Computed values

compound; symmetry; case; theory; remark; electron effective mass [m_e]; lab value
ordered In0.25Ga0.25Al0.5P; Cm, No. 8; -; r²SCAN; -; 0.34; -
InGaO3; R-3, No. 148; under biaxial strain of -2.4% in the (0001) plane; GLLB-SC; -; 0.26; -
Sr2HfPbO6; Fm-3m; at 3 GPa; r²SCAN; doubtful; 0.35; -
ordered ScIn0.5Ga0.5O3; R3, No. 146; -3% strain along [0001], no Poisson relaxation; revPBE; -; 0.41; -
AlB7N8; Cm, No. 8; at 4 GPa; PBE+D3(BJ); -; 1.70; -
TaVMoO8; Cm, No. 8; +2% strain applied along the [001] axis; PBEsol; -; 1.16; -
ordered NaTa0.5Nb0.5O3; R3, No. 146; -; AM05; doubtful: the k-points may have missed a band edge, or a crossing of bands; 2.79; -
lithium niobate; C2/m, No. 12; +1% strain along [010], no Poisson relaxation; r2SCAN+rVV10; doubtful; 1.37; -
ScPb2TaO6; Pmm2, No. 25; -; PBEsol; -; 0.33; -
GeBiSb3Te7; P3m1; -; PW91; doubtful: the gap is so narrow that the bands may be inverted; 0.10; -
Zn4S3Te; P3m1; -; PBEsol; doubtful: the gap is so narrow that the bands may be inverted; 0.13; -
Al3InN4; I4/mmm; on the lattice of Sc3InN4; PBEsol; -; 0.14; -
titanium dioxide; P6_222, No. 180; under biaxial strain of -1% in the (10-10) plane; PBE; -; 1.20; unstrained TiO2 (anatase, I41/amd): electron mass = 1 m_e (single crystal)
MgHg2Zn3Se6; P31m, No. 157; -; PBE; -; 0.08; -
ZrO2; P42/nmc; +2.25% shear strain between [110] and [001]; GLLB-SC; -; 1.03; -
Pb2BiNbO6; Amm2, No. 38; -; AM05; doubtful; 0.63; -
Sr2ZrHfO6; P4mm; -; PBEsol; -; 0.55; -
ordered W0.5Mo0.5O3; P4cc, No. 103; -; LAK; doubtful; 0.30; -
ordered Ge1.5Si1.5N4; Imm2, No. 44; under biaxial strain of +2% in the (001) plane; GLLB-SC; -; 0.39; -
Li2GeMoO6; R-3; at 4 GPa; rSCAN; doubtful; 1.58; -
Mg2AlGa3O8; R-3m; -; PBEsol; -; 0.30; -
HfGeO4; Cmmm; -; revPBE; -; 0.30; -
B3NP2; Imm2, No. 44; under biaxial strain of +1% in the (100) plane; GLLB-SC; -; 0.36; -
scandium tantalate; Cmc2_1, No. 36; -; PBEsol; doubtful; 2.01; -